## baddeleyite-type hafnium(IV) oxide, Si-N pair (Si_Hf–N_i), charge +1, atom: O with 1 N at 1.42 Å and 2 Hf at 2.11 to 2.26 Å, 1.4 Å from the defect
r2SCAN ΔSCF results
remark: such values missed their lab check
O 1s binding energy shift with respect to the corresponding site in the pristine bulk: 2.08 eV
O 1s binding energy minus its site-averaged value in the defect-free lattice: 1.83 eV
initial-state component of the oxygen 1s XPS chemical shift, referenced to the same crystallographic site in the defect-free host: 1.92 eV
final-state term of the O 1s CLS (referenced to the equivalent site in the defect-free bulk): 0.16 eV

## amorphous SiO2 on amorphous InGaZnO4 (model 2), O atom (bonded to 1 H at 0.99 Å, 1 Zn at 1.94 Å and 2 In at 2.15 to 2.35 Å; bonded to the added H; 4.8 Å into the amorphous InGaZnO4 from the interface) at Mg on Ga's site with added H (charge 0; 4.3 Å into the amorphous InGaZnO4 from the interface) in a stack
HSE06 ΔSCF results
remark: atoms' shifts narrowly missed their lab check; one small model of the interface
change in the same atom's O 1s binding energy on introducing the defect: 2.16 eV